First-principles data

compound	symmetry	system	method	remark	defect formation energy [eV]
ZrNb2Al	P4/mmm	neutral Zr vacancy, 32-atom cell, from the pure elements	PET-OMat-S (machine-learned potential)	-	2.96
Ga3BNAs3	P1	neutral H interstitial, 32-atom cell, from the pure elements	DFT (PBEsol)	-	-0.32
Pt9RuMg2	P4/mmm, #123	neutral Pt vacancy defect (Vac_Pt) (site 3 of 4), 24-atom cell, from the pure elements	rev-vdW-DF2	doubtful: it includes the strain energy of another functional's geometry	1.69
Al4Cu3AgLa2	P-4m2, #115	neutral antisite Cu on the Al sublattice (Cu_Al) (site 3 of 3), 30-atom cell, from the pure elements	PET-OMat-S (machine-learned potential)	-	0.90
Ni2Rh3Hf3B	P-62m, #189	neutral antisite Rh on the Ni sublattice (Rh_Ni), 27-atom cell, from the pure elements	r2SCAN+rVV10	-	-0.12
CuRu2O6	P4_2/mnm, #136	neutral interstitial H atom (H_i), 36-atom cell, from the pure elements	GAM	doubtful: it includes the strain energy of another functional's geometry	-0.84
Al6CoGe2	P31m, #157	neutral Al vacancy defect (Vac_Al) (10-fold site), 27-atom cell, from the pure elements	DFT (LDA)	doubtful: it includes the strain energy of another functional's geometry	1.42
ZnLiCl3	C2/m, #12	neutral interstitial Xe atom (Xe_i), 30-atom cell, from the pure elements	DFT (LDA)	doubtful: it includes the strain energy of another functional's geometry	1.35
Sr2LuNbO6	P21/c	neutral Lu vacancy, 40-atom cell, from the pure elements	r2SCAN+D3(BJ)-ATM	-	14.25
Ir2Sr2O7	Fd-3m, #227	neutral Sr vacancy defect (Vac_Sr), 44-atom cell, from the pure elements	PET-OMat-S (machine-learned potential)	-	7.80
VW4Ge2Si8	Fmm2	neutral W vacancy (next to 1 Ge and 9 Si), 45-atom cell, from the pure elements	MACE-MPA-0 (machine-learned potential)	-	2.75
GeC (germanium carbide)	P2/m, #10	neutral interstitial O atom (O_i), 32-atom cell, Ge-rich	DFT (r2SCAN)	doubtful: it includes the strain energy of another functional's geometry	-2.09
Al3Ga3N5P	Pm, #6	neutral Ga vacancy defect (Vac_Ga) (site 2 of 3), 24-atom cell, from the pure elements	TM	doubtful: it includes the strain energy of another functional's geometry	2.12
Ir3Ru3V2	P-6m2, #187	neutral antisite vanadium on the Ru sublattice, 24-atom cell, from the pure elements	rSCAN	doubtful: it includes the strain energy of another functional's geometry	-0.75
AgPt12Mg3	P4/mmm, #123	neutral antisite Mg on the Pt sublattice (Mg_Pt) (site 3 of 5), 32-atom cell, from the pure elements	optB88-vdW	doubtful: it includes the strain energy of another functional's geometry	-0.62
GaLi3Cs2O4	Ibam, #72	neutral Li vacancy defect (Vac_Li) (site 1 of 2), 40-atom cell, from the pure elements	mBEEF	doubtful: it includes the strain energy of another functional's geometry	4.29